Computed values

wurtzite GaN with Mg on 12.5% of the cation sites and Mo on 4.17% of the cation sites, stress-free, one quasi-random Ga40Mg6Mo2N48 cell, single domain; HSE06 hybrid DFT (remark: the same calculation in r2SCAN+rVV10 missed its lab check); piezoelectric modulus d33 3.7 pm/V; piezoelectric modulus d31 -1.6 pm/V; piezoelectric modulus d15 -2.7 pm/V; clamped-film piezoelectric coefficient d33,f along c 2.78 pm/V
amorphous SiO2 with 4.1 OH per nm², reaction O-[C3H9Si]* + AlCl3 → O-AlCl2* + [C3H9Si]Cl at a full inhibitor layer of (dimethylamino)trimethylsilane (bound by SiMe3(NMe2) + H* → SiC3H9* + C2H7N; 2.8 per nm²), 1.45 nm² cell; r2SCAN+rVV10 (remark: one patch of a glass that a learned potential made; the slab has a lower form); net Bader charge of the reacting O atom at the TS -1.66 e; net Bader charge of the reacting Si atom at the TS 2.82 e; net Bader charge of the reacting Al atom at the TS 2.50 e; net Bader charge of the reacting Cl atom at the TS -0.78 e
amorphous GaZnO_x (Ga/Zn = 1/1), Zn atom (bonded to 4 O and 1 H; to 4 O without the defect; 1.76 Å from the defect) at interstitial H (charge -1; as H on metal; nearest metals Zn at 1.7 Å, Zn at 1.8 Å, Ga at 2.5 Å, Zn at 3.1 Å and Ga at 3.3 Å); HSE06 on r2SCAN geometries (remark: such values missed their lab check; a learned potential made the glass; usually not the lowest form at this charge); nuclear quadrupole coupling constant C_Q of ⁶⁷Zn 14.8 MHz
pristine copper (111) substrate, surface Cu atom (bonded to 9 Cu, and to Si of the adsorbate; level with the adsorbate-free surface's top heavy atom; one of 2 alike) beside reacted SiH2I2 (split into H2ISi (on Cu) and I (on Cu)), coverage 1.14 per nm²; r2SCAN on r2SCAN+rVV10 geometries (remark: other products may be lower); initial-state Bader charge of Cu (no core hole) 0.01 e; Bader charge of Cu with the core hole (hole charge included) 0.51 e; spread of initial-state Cu 2p3/2 binding-energy shifts over like sites (maximum minus minimum) 0.34 eV
magnesia (MgO) (No. 225), slip by 1/2[110] on (001), between atomic planes 2.10 Å apart; PBEsol on r2SCAN geometries (remark: not checked against measurements); γ_usf with in-plane atomic positions held fixed and relaxation along the plane normal 1922 mJ/m²
dissociative electron ionisation of isolated AlH₃(CO) (products: AlH₃, CO⁺, 2 e⁻); B2GP-PLYP-D3(BJ)//ωB97X-D3(BJ) (remark: not checked against measurements); 0 K thermochemical limit for the reaction 14.44 eV
amorphous In-Ga-Zn oxide (In:Ga:Zn = 1:2:1), In atom (neighbours O at 2.03, 2.06, 2.08 and 2.12 Å; nearest metal Zn at 3.11 Å; 2.55 Å from the defect) at an O vacancy (charge +1; the missing O was bonded to 1 In, 1 Ga and 1 Zn; nearest metals Ga at 1.9 Å, Zn at 2.3 Å, In at 2.5 Å, Ga at 3.2 Å and Zn at 3.2 Å); LAK on r2SCAN geometries (remark: a learned potential made the glass; this form is never the stable one in HSE06); s-projected atomic spin population (PAW sphere) 0.007 electrons; p-orbital spin population in the atom's PAW sphere 0.001 electrons; d-orbital spin population in the atom's PAW sphere 0.002 electrons
clean (110) surface of NiAl, reaction [C6H6N]* + MoCl5 → Cl* + [C6H6N]MoCl4 at a full inhibitor layer of aniline (bound by aniline → C6H6N* + ½ H2; 4.3 per nm²), 0.92 nm² cell; r2SCAN+rVV10 (remark: not checked against measurements; other bonds change too); final-state energy with products adsorbed, relative to reactants at infinite separation -1.81 eV; reaction energy between isolated reactants and isolated products -0.44 eV
IGZO (InGaZnO₄) (No. 10), point defect Li_Zn, Ga and Zn ordered in rows, charge +1, spin 1, about C1 symmetry, nucleus: Zn with 4 O at 1.94 to 1.98 Å, 2.54 Å from the atom with the most spin; HSE06 hybrid DFT (remark: the isotropic part lacks core polarization); isotropic hyperfine coupling constant of ⁶⁷Zn -8.93 MHz; axial component (A∥ − A_iso)/2 of the ⁶⁷Zn hyperfine tensor 0.94 MHz
Si3≡Si• dangling bond near the HfO₂/Si(001) interface, 0.6 Å into the Si from interface 1, the upper (001) face of Si against HfO2, total charge 0, reaction: Si• + H2 → Si-H + H; r2SCAN + transition-state theory with a kT/h prefactor (remark: one path at one site in one model; the released atom ends up bonded, not free; the same calculation in HSE06 missed its lab check); decadic logarithm of the forward rate constant in 1/s, corrected for zero-point energy, at 125 °C 1.7; decadic logarithm of the forward rate constant in 1/s, corrected for zero-point energy, at 400 °C 6.5; zero-point-corrected log10 of the reverse reaction rate in s⁻¹ at 125 °C 5.2; zero-point-corrected log10 of the reverse reaction rate in s⁻¹ at 400 °C 8.6
pentatungsten trisilicide (W₅Si₃) (No. 140); RPBE//rev-vdW-DF2; E_f -0.15 eV per atom [experimental value: formation enthalpy -195 kJ/mol (tetragonal, 298 K)]
clean (110) surface of tungsten, (cyclopentadienyl)tris(dimethylamido)hafnium adsorbed on a full inhibitor layer of butylamine (bound by BuNH2 → C4H10N* + ½ H2; 6.1 per nm²), 1.48 nm² cell, gas at 10 Pa; transition-state theory on optB88-vdW//r2SCAN+rVV10 (remark: not checked against measurements; with estimated vibrations); log10 of the equilibrium fractional coverage by the intact molecule at 250 °C, ignoring reactions -8.4
*CHC → *C2 + *H on the Al/Ir-terminated IrAl(110) facet; harmonic transition-state theory on RPBE//rev-vdW-DF2; log10(k_f/s⁻¹) at 200 °C 2.3; log10(k_f/s⁻¹) at 300 °C 4.2; log10(k_f/s⁻¹) at 400 °C 5.6; common logarithm of the rate constant of the back reaction in s⁻¹ per site, at 300 °C and unit coverages 3.7
bilayer of H-WSTe (Te-W-S from the bottom) on WSe2 midway between AbA BaB and AbA CbC stacking, sites lettered from the bottom, anions in capitals, strained to a common lattice; rev-vdW-DF2 (remark: not checked against measurements; sensitive to the choice of valence shells); stacking energy relative to AbA BaB 34.83 meV per unit cell; perpendicular distance between facing atomic planes of neighbouring layers 3.520 angstrom
bare cubic TaN(100), distorted, surface Ta atom (bonded to 5 N, and to O of the adsorbate; 0.6 Å below the adsorbate-free surface's top heavy atom) beside reacted acetic acid (split into C2H3O (on Ta) and OH (on Ta)), coverage 0.65 per nm²; PBEsol ΔSCF on r2SCAN+rVV10 geometries (remark: its lab check passed, but had no case like this; the thin slab distorts; the surface is metastable, as it has a lower form; the slab is probably too thin, so it may be 0.4 eV off; its calibration, in a metal, may not carry over; other products may be lower); Fermi-referenced Ta 4f7/2 XPS binding energy calibrated to a single measured peak 23.71 eV
2×2 Ga adatom structure of clean GaN(0001), reaction GaCl(g) → GaCl* (adsorption of a growth species), 1.05 nm² cell; rev-vdW-DF2//r2SCAN+rVV10 (remark: not checked against measurements); adsorption energy E_ads (negative if bound) -1.54 eV